Task: estimate the RPBE + transition-state theory with a kT/h prefactor result for a •Si≡O_3 centre near the Si(001)/SiO₂ interface (model 4) (3.3 Å into the amorphous SiO2 from interface 1, total charge 0, reaction: Si• + H2 → Si-H + H) (remark: one path at one site in one model; the same calculation in HSE06 missed its lab check).
Answer: log10 of the zero-point-corrected forward rate per second (at 125 °C) 6.4 and log10 of the zero-point-corrected forward rate per second (at 400 °C) 9.3